DFT results

Q: What does PBE0-D3(BJ)//ωB97X-D3(BJ) give for the gas-phase ion-pair formation e⁻ + Ti(NHMe)(NMe2)3 → Ti(NHMe)(NMe2)2⁺ + NMe2⁻ + e⁻ (remark: not checked against measurements)?
A: The thermochemical threshold at 0 K is 8.51 eV.